Calculated properties

1. ZrSeS (space group P3m1): G0W0 from r2SCAN calculated excess of the least direct gap over the band gap by G0W0, before the exciton 0.69 eV